First-principles data

[SG4] Ca3SnTe4 (space group Pm-3m): bulk modulus = 42 GPa